First-principles data

Within rev-vdW-DF2, the band of the Si-H stretch of SiH3 bonded to Si (2 modes per cell) at the reacting site after the step Si2H6(g) → Si2H5* + H* (at two bonded surface atoms (bare Si and bare Ge)) on otherwise H-covered Si(110) (1.3 nm² cell) (remark: not checked against measurements; the product may have lower forms) is found to have an infrared intensity (per cell, field normal to the surface) of 69 km/mol. The band of the antisymmetric deformation of CH3 bonded to C (mixed with the scissor of CH2 bonded to C and N; 3 modes per cell) at the reacting site after the step (O)2Hf(NEtMe)2* + H2O → (O)2Hf(NEtMe)(OH)* + HNEtMe (earlier: Hf(NEtMe)4 binds at O-H and loses NEtMe as HNEtMe, then the grafted group loses NEtMe as HNEtMe to another O-H) on amorphous SiO2 with 4.1 OH per nm² (1.5 nm² cell) was studied in PBEsol (remark: not checked against measurements; one small patch, and a learned potential made the glass; the product may have lower forms; rough, from few k-points), where its infrared intensity (per cell, summed over both in-plane directions) equals 21 km/mol. Within PBEsol, the band of the O-H stretch of weakly hydrogen-bonded OH bonded to two La (mixed with the O-H stretch of OH bonded to three La; one mode per cell) on hydroxylated hexagonal La2O3(0001), with 10.0 OH per nm² (1.2 nm² cell) (remark: not checked against measurements; one of several forms of this termination; rough, from few k-points) is found to have an infrared intensity (per cell, summed over both in-plane directions) of 8.2 km/mol. The band of the Mo-N stretch of N bonded to Mo and Si (mixed with the Si-N stretch of N bonded to Mo and Si; twist of NH2 bonded to two Si; one mode per cell) at the reacting site after the step N-H* + MoF6 → N-MoF5* + HF on β-Si3N4(0001) with 6.0 NH2 and 6.0 NH per nm² (1.5 nm² cell) was studied in r2SCAN+rVV10 (remark: not checked against measurements; other bonds also changed, which the equation doesn't show; the product may have lower forms), where its infrared intensity (per cell, field normal to the surface) equals 200 km/mol. The band of the symmetric C-H stretch of CH2 bonded to C and Ru (mixed with the antisymmetric C-H stretch of CH3 bonded to C; 2 modes per cell) at the reacting site after the step Ru(dmbd)(CO)3 → Ru(dmbd)(CO)2* + CO* (dmbd = 2,3-dimethylbutadiene) on pristine Mo(110) (1.1 nm² cell) was studied in PBEsol (remark: not checked against measurements; the product may have lower forms), where its infrared intensity (per cell, field normal to the surface) equals 3.6 km/mol. Within PBEsol, the band of the rock of CH3 bonded to Si (the lower in wavenumber of 2 such; 3 modes per cell) at the reacting site after the step SiMe3(NMe2) → SiMe3* + NMe2* on pristine Cu(100) (1.0 nm² cell) (remark: not checked against measurements; the product may have lower forms) is found to have an infrared intensity (per cell, field normal to the surface) of 0.3 km/mol. The band of the bend of OH bonded to Ga and In (the higher in wavenumber of 2 such; one mode per cell) at the reacting site before the step O-H* + O-HfCl3* → (O)2HfCl2* + HCl (earlier: HfCl4 binds at O-H and loses Cl as HCl) on a-InGaZnO₄ terminated by OH at an areal density of 6.9 nm⁻² (1.2 nm² cell) was studied in r2SCAN+rVV10 (remark: not checked against measurements; one small patch, and a learned potential made the glass), where its infrared intensity (per cell, field normal to the surface) equals 6.4 km/mol. Within r2SCAN+rVV10, the band of the Hf-O stretch of O bonded to Hf and Mo (the lower in wavenumber of 2 such; one mode per cell) at the reacting site after the step O-H* + MoO2Cl2 → O-MoO2Cl* + HCl on a-HfO₂ terminated by OH at an areal density of 6.7 nm⁻² (1.2 nm² cell) (remark: not checked against measurements; one small patch, and a learned potential made the glass; the product may have lower forms) is found to have an infrared intensity (per cell, field normal to the surface) of 36 km/mol. The band of the Al-O stretch of OH bonded to two Al (2 modes per cell) at the reacting site after the step O-SiMe3* + ZnEt2 → O-ZnEt* + SiMe3Et (earlier: SiMe3(NMe2) binds at O-H and loses NMe2 as HNMe2) on hydroxylated (0001) surface of α-Al₂O₃ at a bridging OH coverage of 15.3 nm⁻² (1.4 nm² cell) was studied in r2SCAN+rVV10 (remark: not checked against measurements; the product may have lower forms; less sure, as it couples to atoms that were held), where its infrared intensity (per cell, field normal to the surface) equals 36 km/mol. The band of the Si-C stretch of CH3 bonded to Si (one mode per cell) at the reacting site after the step SiHMe3 → SiMe3* + H* on pristine Ru(0001) (1.0 nm² cell) was studied in PBEsol (remark: not checked against measurements; the product may have lower forms), where its infrared intensity (per cell, field normal to the surface) equals 1.6 km/mol. Within r2SCAN+rVV10, the band of the antisymmetric Ir-O stretch of O bonded to two Ir and Ru (one mode per cell) at the reacting site after the step RuCp2 → Ru(C5H5)* + C5H5* on (2×2)-O/Ir(111), 0.25 ML in fcc hollow sites (1.0 nm² cell) (remark: not checked against measurements; the product may have lower forms) is found to have an infrared intensity (per cell, field normal to the surface) of 0.0 km/mol. Within r2SCAN+rVV10, the band of the Ga-Cl stretch of Cl bonded to Ga (one mode per cell) at the reacting site after the step MoO2Cl2 → MoO2Cl* + Cl* on clean GaN(10-10) (1.0 nm² cell) (remark: not checked against measurements; the product may have lower forms) is found to have an infrared intensity (per cell, field normal to the surface) of 9.7 km/mol.